Formula & System & Theory & Remark & Result \\
\hline
gaseous ZnMe2(NHMe2) & name: (dimethylamine)dimethylzinc & ωB97X-D3(BJ) & - & Hirshfeld charge on the Zn atom 0.41 e; Hirshfeld charge on each methyl ligand -0.29 e; Hirshfeld charge on the dimethylamine ligand 0.18 e \\
gaseous ZnCl2(AsH3) & name: (arsine)dichlorozinc & ωB97X-D3(BJ) & - & Hirshfeld charge on the Zn atom 0.43 e; Hirshfeld charge on each Cl atom -0.34 e; Hirshfeld charge on the arsine ligand 0.26 e \\
gaseous ZnCl2(OMe2) & name: dichloro(dimethyl ether)zinc & ωB97X-D3(BJ) & - & Hirshfeld charge on the Zn atom 0.50 e; Hirshfeld charge on each Cl atom -0.33 e; Hirshfeld charge on the dimethyl ether ligand 0.16 e \\
gaseous ZnEtF⁺ & doublet, cation of: ethylfluorozinc & ωB97X-D3(BJ) & - & Hirshfeld charge on the Zn atom 0.84 e; Hirshfeld charge on the ethyl ligand 0.46 e; Hirshfeld charge on the F atom -0.30 e; Hirshfeld spin population on the Zn atom 0.22; Hirshfeld spin population on the ethyl ligand 0.74; Hirshfeld spin population on the F atom 0.04 \\
gaseous ZnH(OtBu)⁻ & doublet, anion of: (tert-butoxo)hydridozinc & ωB97X-D3(BJ) & the ion is at best metastable & Hirshfeld charge on the Zn atom -0.14 e; Hirshfeld charge on the lone H on the central Zn -0.25 e; Hirshfeld charge on the tert-butoxo ligand -0.61 e; Hirshfeld spin population on the Zn atom 0.83; Hirshfeld spin population on the lone H on the central Zn 0.10; Hirshfeld spin population on the tert-butoxo ligand 0.07 \\
gaseous ZnEt2(NHMe2)⁻ & doublet, in loosely held pieces, anion of: (dimethylamine)diethylzinc & ωB97X-D3(BJ) & the ion is at best metastable & Hirshfeld charge on the Zn atom 0.00 e; Hirshfeld spin population on the Zn atom 0.64 \\
gaseous ZnH(tBu)⁻ & doublet, anion of: (tert-butyl)hydridozinc & ωB97X-D3(BJ) & the ion is at best metastable & Hirshfeld charge on the Zn atom -0.16 e; Hirshfeld charge on the lone H on the central Zn -0.27 e; Hirshfeld charge on the tert-butyl ligand -0.57 e; Hirshfeld spin population on the Zn atom 0.73; Hirshfeld spin population on the lone H on the central Zn 0.07; Hirshfeld spin population on the tert-butyl ligand 0.20 \\
gaseous ZnCl(OtBu) & name: (tert-butoxo)chlorozinc & ωB97X-D3(BJ) & - & Hirshfeld charge on the Zn atom 0.58 e; Hirshfeld charge on the Cl atom -0.30 e; Hirshfeld charge on the tert-butoxo ligand -0.28 e \\
gaseous ZnEt2(OH2)⁻ & doublet, in loosely held pieces, anion of: aquadiethylzinc & ωB97X-D3(BJ) & the ion is at best metastable & Hirshfeld charge on the Zn atom 0.08 e; Hirshfeld spin population on the Zn atom 0.57 \\
gaseous ZnEt2 & name: diethylzinc (DEZ) & ωB97X-D3(BJ) & - & Hirshfeld charge on the Zn atom 0.48 e; Hirshfeld charge on each ethyl ligand -0.24 e \\
gaseous Zn(Me-amd)2⁻ & doublet, rearranged, anion of: bis(N,N'-dimethylacetamidinato)zinc & ωB97X-D3(BJ) & the ion is at best metastable & Hirshfeld charge on the Zn atom 0.17 e; Hirshfeld spin population on the Zn atom 0.71 \\
gaseous ZnMe(SiH3)⁺ & doublet, cation of: methyl(silyl)zinc & ωB97X-D3(BJ) & - & Hirshfeld charge on the Zn atom 0.55 e; Hirshfeld charge on the methyl ligand 0.12 e; Hirshfeld charge on the silyl ligand 0.33 e; Hirshfeld spin population on the Zn atom 0.14; Hirshfeld spin population on the methyl ligand 0.42; Hirshfeld spin population on the silyl ligand 0.44 \\
gaseous ZnMe(OH) & name: hydroxo(methyl)zinc & ωB97X-D3(BJ) & - & Hirshfeld charge on the Zn atom 0.54 e; Hirshfeld charge on the methyl ligand -0.20 e; Hirshfeld charge on the hydroxo ligand -0.33 e \\
gaseous ZnCl2(NMe3)⁺ & doublet, in loosely held pieces, cation of: dichloro(trimethylamine)zinc & ωB97X-D3(BJ) & - & Hirshfeld charge on the Zn atom 0.59 e; least positive Hirshfeld charge on one Cl atom -0.28 e; most positive Hirshfeld charge on one Cl atom -0.23 e; Hirshfeld spin population on the Zn atom 0.00; Hirshfeld spin population on each Cl atom 0.00 \\
gaseous Zn(NiPr2) & name: (diisopropylamido)zinc & ωB97X-D3(BJ) & - & Hirshfeld charge on the Zn atom 0.25 e; Hirshfeld charge on the diisopropylamido ligand -0.25 e; Hirshfeld spin population on the Zn atom 0.84; Hirshfeld spin population on the diisopropylamido ligand 0.16 \\
gaseous ZnEt2(NMe3)⁺ & doublet, cation of: diethyl(trimethylamine)zinc & ωB97X-D3(BJ) & - & Hirshfeld charge on the Zn atom 0.52 e; least positive Hirshfeld charge on one ethyl ligand -0.09 e; most positive Hirshfeld charge on one ethyl ligand 0.17 e; Hirshfeld charge on the trimethylamine ligand 0.40 e; Hirshfeld spin population on the Zn atom 0.12; lowest Hirshfeld spin population on one ethyl ligand 0.14 \\
gaseous ZnO & name: zinc monoxide & ωB97X-D3(BJ) & the neutral has a lower form & Hirshfeld charge on the Zn atom 0.35 e; Hirshfeld charge on the O atom -0.35 e \\
gaseous ZnH(OiPr)⁻ & doublet, anion of: hydrido(isopropoxo)zinc & ωB97X-D3(BJ) & the ion is at best metastable & Hirshfeld charge on the Zn atom -0.12 e; Hirshfeld charge on the lone H on the central Zn -0.26 e; Hirshfeld charge on the isopropoxo ligand -0.62 e; Hirshfeld spin population on the Zn atom 0.75; Hirshfeld spin population on the lone H on the central Zn 0.10; Hirshfeld spin population on the isopropoxo ligand 0.15 \\
gaseous ZnEtCl & name: chloro(ethyl)zinc & ωB97X-D3(BJ) & - & Hirshfeld charge on the Zn atom 0.51 e; Hirshfeld charge on the ethyl ligand -0.19 e; Hirshfeld charge on the Cl atom -0.33 e \\
gaseous ZnEtF⁻ & doublet, anion of: ethylfluorozinc & ωB97X-D3(BJ) & the ion is at best metastable & Hirshfeld charge on the Zn atom -0.06 e; Hirshfeld charge on the ethyl ligand -0.44 e; Hirshfeld charge on the F atom -0.50 e; Hirshfeld spin population on the Zn atom 0.77; Hirshfeld spin population on the ethyl ligand 0.19; Hirshfeld spin population on the F atom 0.04 \\
gaseous Zn(CH2Ph)Cl⁻ & doublet, anion of: (benzyl)chlorozinc & ωB97X-D3(BJ) & - & Hirshfeld charge on the Zn atom 0.03 e; Hirshfeld charge on the benzyl ligand -0.52 e; Hirshfeld charge on the Cl atom -0.51 e; Hirshfeld spin population on the Zn atom 0.76; Hirshfeld spin population on the benzyl ligand 0.17; Hirshfeld spin population on the Cl atom 0.07 \\
gaseous Zn(OAc)⁺ & singlet, cation of: (acetato)zinc & ωB97X-D3(BJ) & - & Hirshfeld charge on the Zn atom 1.05 e; Hirshfeld charge on the acetato ligand -0.05 e \\
gaseous ZnMeBr & name: bromo(methyl)zinc & ωB97X-D3(BJ) & - & Hirshfeld charge on the Zn atom 0.49 e; Hirshfeld charge on the methyl ligand -0.19 e; Hirshfeld charge on the Br atom -0.30 e \\
gaseous ZnH(OMe)⁺ & doublet, cation of: hydrido(methoxo)zinc & ωB97X-D3(BJ) & - & Hirshfeld charge on the Zn atom 0.69 e; Hirshfeld charge on the lone H on the central Zn -0.05 e; Hirshfeld charge on the methoxo ligand 0.36 e; Hirshfeld spin population on the Zn atom 0.03; Hirshfeld spin population on the lone H on the central Zn 0.00; Hirshfeld spin population on the methoxo ligand 0.98 \\
gaseous Zn(NEtMe)2 & name: bis(ethylmethylamido)zinc & ωB97X-D3(BJ) & - & Hirshfeld charge on the Zn atom 0.51 e; Hirshfeld charge on each ethylmethylamido ligand -0.26 e \\
gaseous Zn(NEtMe)2⁻ & doublet, anion of: bis(ethylmethylamido)zinc & ωB97X-D3(BJ) & the ion is at best metastable & Hirshfeld charge on the Zn atom 0.11 e; least positive Hirshfeld charge on one ethylmethylamido ligand -0.56 e; most positive Hirshfeld charge on one ethylmethylamido ligand -0.54 e; Hirshfeld spin population on the Zn atom 0.71; lowest Hirshfeld spin population on one ethylmethylamido ligand 0.12; highest Hirshfeld spin population on one ethylmethylamido ligand 0.17 \\
gaseous Zn(OH) & name: hydroxozinc & ωB97X-D3(BJ) & - & Hirshfeld charge on the Zn atom 0.33 e; Hirshfeld charge on the hydroxo ligand -0.33 e; Hirshfeld spin population on the Zn atom 0.86; Hirshfeld spin population on the hydroxo ligand 0.14 \\
gaseous ZnMeI⁻ & doublet, anion of: iodo(methyl)zinc & ωB97X-D3(BJ) & - & Hirshfeld charge on the Zn atom -0.03 e; Hirshfeld charge on the methyl ligand -0.40 e; Hirshfeld charge on the I atom -0.57 e; Hirshfeld spin population on the Zn atom 0.73; Hirshfeld spin population on the methyl ligand 0.16; Hirshfeld spin population on the I atom 0.10 \\
gaseous ZnH(OSiMe3)⁻ & doublet, anion of: hydrido(trimethylsiloxo)zinc & ωB97X-D3(BJ) & - & Hirshfeld charge on the Zn atom -0.10 e; Hirshfeld charge on the lone H on the central Zn -0.24 e; Hirshfeld charge on the trimethylsiloxo ligand -0.66 e; Hirshfeld spin population on the Zn atom 0.81; Hirshfeld spin population on the lone H on the central Zn 0.11; Hirshfeld spin population on the trimethylsiloxo ligand 0.08 \\
gaseous ZnMe(SiH3)⁻ & doublet, anion of: methyl(silyl)zinc & ωB97X-D3(BJ) & the ion is at best metastable & Hirshfeld charge on the Zn atom -0.04 e; Hirshfeld charge on the methyl ligand -0.43 e; Hirshfeld charge on the silyl ligand -0.53 e; Hirshfeld spin population on the Zn atom 0.63; Hirshfeld spin population on the methyl ligand 0.13; Hirshfeld spin population on the silyl ligand 0.24 \\
gaseous ZnMe(nBu) & name: butyl(methyl)zinc & ωB97X-D3(BJ) & - & Hirshfeld charge on the Zn atom 0.47 e; Hirshfeld charge on the methyl ligand -0.24 e; Hirshfeld charge on the butyl ligand -0.23 e \\
gaseous ZnMe(OSiH3) & name: methyl(siloxo)zinc & ωB97X-D3(BJ) & - & Hirshfeld charge on the Zn atom 0.59 e; Hirshfeld charge on the methyl ligand -0.19 e; Hirshfeld charge on the siloxo ligand -0.40 e \\